Compound; Symmetry; Case; Theory; Remark; Result
BaP2O4H4; #68; +1% axial strain along [001] at fixed cross-section; rev-vdW-DF2; -; "reciprocal of the direction-averaged inverse hole effective mass 1.520 m_e; strain energy 0.048 meV/atom; σ_uniaxial (tensile > 0) 0.503 GPa"
C16H4F10N4; #2; pressurized to 4 GPa; r²SCAN+rVV10; doubtful; reciprocal of the direction-averaged inverse hole effective mass 2.009 m_e
cubic perovskite AgNiF3; -; -; PBEsol+U; doubtful; reciprocal of the direction-averaged inverse hole effective mass 2.551 m_e
C5H13N3O3; P-1; -2% biaxial strain in the (001) plane; HSE06+D3(BJ); doubtful; reciprocal of the direction-averaged inverse hole effective mass 6.536 m_e
C14H24Si2; C2/m; -; rVV10; doubtful; reciprocal of the direction-averaged inverse hole effective mass 2.766 m_e
C8H7PO2; #4; -; r²SCAN; doubtful; reciprocal of the direction-averaged inverse hole effective mass 9.214 m_e
Ce2HfO6; #164; -2% uniaxial strain parallel to [0001]; PBEsol; -; "reciprocal of the direction-averaged inverse hole effective mass 1.750 m_e; strain energy 2.986 meV/atom; σ_uniaxial (tensile > 0) -3.765 GPa"
MgSc2SiN4; #121; -; PBEsol; -; "reciprocal of the direction-averaged inverse hole effective mass 2.752 m_e; GH 53.35 GPa; Young's modulus E in the Hill approximation 143.7 GPa; elastic modulus C11 207.3 GPa; elastic modulus C12 125.1 GPa"